DFT results

YScNi2Al4 (space group Amm2); r2SCAN; states at the Fermi level 0.41 per eV per atom
La2Ce2O5Se2 (space group I4/mmm); r2SCAN; nearest neighbours (Ce–O) 2.11 Å; nearest neighbours (La–O) 2.62 Å; nearest neighbours (La–Se) 3.14 Å
K3CrNp3S8 (space group R-3m); r2SCAN+rVV10; net magnetic moment 0.93 μB/atom
BaCu3Si2 (space group C2/m); r2SCAN; interband ε2 (0.5 eV) 55; interband ε2 (0.75 eV) 29; interband ε2 (1 eV) 23; interband ε2 (1.25 eV) 23; interband ε2 (1.5 eV) 17; interband ε2 (2 eV) 12